{"formula": "Tl3TmU3O12", "sg": "R-3m", "xc": "r2SCAN", "volume [Å³/atom]": 16.3}
{"formula": "lanthanum lutetium oxide La3LuO", "sg": "Pm-3m", "case": "non-spin-polarized", "xc": "r2SCAN", "density [g/cm³]": 7.29, "cohesive energy [eV/atom]": 5.02, "states at Fermi level [per eV per atom]": 0.723}
{"formula": "rubidium gallium selenide RbGaSe2", "sg": "C2/c", "xc": "r2SCAN", "net magnetic moment [μB/atom]": 0.00}
{"formula": "Pt-Be compound PtBe", "sg": "P4/mmm", "xc": "PBEsol", "phonon-limited resistivity at 300 K along the best direction [μΩ cm]": 4.91, "ratio of the highest to the lowest resistivity by direction": 1.24, "phonon-limited resistivity at 77 K by Ziman's formula [μΩ cm]": 0.93, "rise of the phonon-limited resistivity with temperature at 300 K [% per K]": 0.39, "Drude lifetime of the electrons at 300 K [fs]": 17.4, "plasma energy in PBEsol [eV]": 7.06}